Formula	Space group	Case	Theory	Result
Pd2Ni2GeSi3	Pm	+4.5% shear strain between [010] and [100]	PBE	density of states within about 0.2 eV of the Fermi energy 0.301 states/eV per atom; strain energy Es 7.856 meV per atom; shear stress 3.957 GPa
LuYO3	P3m1, #156	(0001) in-plane biaxial strain of -1%	PET-OMAD-S (machine-learned potential)	strain energy Es 0.791 meV per atom; mean biaxial stress (tension positive) -0.870 GPa